Computed values

1. Ti3VIn2 (P-3m1): DFT-r2SCAN (remark: metallic, and in good metals electrons carry most of the heat) Pugh ratio (K/G) 2.18, longitudinal speed of sound 4.92 km/s, speed of sound (transverse waves) 2.62 km/s, average elastic wave velocity vm 2.93 km/s, Debye temperature 333 K, minimum phonon thermal conductivity 0.82 W/m·K
2. ZrSnF6 (P2/c): r2SCAN+rVV10 Pugh ratio (K/G) 1.86, longitudinal speed of sound 4.15 km/s, speed of sound (transverse waves) 2.32 km/s, average elastic wave velocity vm 2.58 km/s, Debye temperature 323 K, minimum phonon thermal conductivity 0.87 W/m·K
3. Ba2TiRuO6 (Fm-3m): DFT-r2SCAN Pugh ratio (K/G) 1.73, longitudinal speed of sound 6.94 km/s, speed of sound (transverse waves) 3.96 km/s, average elastic wave velocity vm 4.41 km/s, Debye temperature 561 K, minimum phonon thermal conductivity 1.5 W/m·K
4. SrZrGe2O7 (C2): DFT-r2SCAN Pugh ratio (K/G) 2.29, longitudinal speed of sound 6.32 km/s, speed of sound (transverse waves) 3.32 km/s, average elastic wave velocity vm 3.71 km/s, Debye temperature 459 K, minimum phonon thermal conductivity 1.2 W/m·K
5. NbRu5Ga4 (P4/mmm): DFT-r2SCAN (remark: metallic, and in good metals electrons carry most of the heat) Pugh ratio (K/G) 2.17, longitudinal speed of sound 5.96 km/s, speed of sound (transverse waves) 3.18 km/s, average elastic wave velocity vm 3.56 km/s, Debye temperature 439 K, minimum phonon thermal conductivity 1.2 W/m·K
6. MgPd4Cu (C2/m): DFT-r2SCAN (remark: metallic, and in good metals electrons carry most of the heat) Pugh ratio (K/G) 3.31, longitudinal speed of sound 4.62 km/s, speed of sound (transverse waves) 2.15 km/s, average elastic wave velocity vm 2.42 km/s, Debye temperature 295 K, minimum phonon thermal conductivity 0.84 W/m·K
7. HfRhIrCu (Pmmm): DFT-r2SCAN (remark: metallic, and in good metals electrons carry most of the heat) Pugh ratio (K/G) 2.34, longitudinal speed of sound 4.84 km/s, speed of sound (transverse waves) 2.52 km/s, average elastic wave velocity vm 2.82 km/s, Debye temperature 343 K, minimum phonon thermal conductivity 0.92 W/m·K
8. MnPd5Al2 (I4/mmm): DFT-r2SCAN (remark: metallic, and in good metals electrons carry most of the heat) Pugh ratio (K/G) 2.71, longitudinal speed of sound 5.11 km/s, speed of sound (transverse waves) 2.54 km/s, average elastic wave velocity vm 2.85 km/s, Debye temperature 348 K, minimum phonon thermal conductivity 0.95 W/m·K